Computed values

Q: What does band alignment in G0W0 (on r2SCAN's bands) give for the (211) surface of cubic BaTiO3 [Pm-3m] (remark: the crystal distorts in a learned potential)?
A: The quasiparticle ionisation energy (IE) from G_0W_0 is 6.82 eV and the G0W0 electron affinity of the most stable surface is 3.49 eV.
As measured, BaTiO3 (phase not stated) has an electron affinity of 3.82 eV (conduction band minimum relative to vacuum).

Q: What does DFT-r2SCAN give for Ti3InC2 [P63/mmc]?
A: The formation enthalpy is -0.89 eV atom⁻¹.